Calculated properties

Si0.5Ge0.5(100)-(2×1), with one Cl on each dimer atom versus amorphous Al2O3 with 7.2 OH per nm², initial uptake of SiH2Cl2 with no inhibitor, precursor at 10 Pa by transition-state theory on HSE06-D3(BJ)//r²SCAN+rVV10 (no better than guessing on published processes) (remark: r2SCAN+rVV10 missed its lab check on sticking probabilities; first steps on ideal surfaces, not a film's selectivity; one patch of a glass that a learned potential made; the limits are for a further step that takes 1 s or no time; the slab has a lower form; this approach missed its lab check on selectivity; uptake on Al2O3 may be too high; uptake on Cl-terminated SiGe may be too low) → lower bound on log₁₀ of the uptake rate on Cl-passivated SiGe relative to that on Al<sub>2</sub>O<sub>3</sub> (T = 400 °C) -26.1, lower bound on log₁₀ of the uptake rate on Cl-passivated SiGe relative to that on Al<sub>2</sub>O<sub>3</sub> (T = 500 °C) -24.9, lower bound on log₁₀ of the uptake rate on Cl-passivated SiGe relative to that on Al<sub>2</sub>O<sub>3</sub> (T = 600 °C) -23.9, upper bound on the base-10 logarithm of the ratio of the uptake rate on chlorine-passivated SiGe to that on Al<sub>2</sub>O<sub>3</sub> at 400 °C -12.3, upper bound on the base-10 logarithm of the ratio of the uptake rate on chlorine-passivated SiGe to that on Al<sub>2</sub>O<sub>3</sub> at 500 °C -11.2, upper bound on the base-10 logarithm of the ratio of the uptake rate on chlorine-passivated SiGe to that on Al<sub>2</sub>O<sub>3</sub> at 600 °C -10.2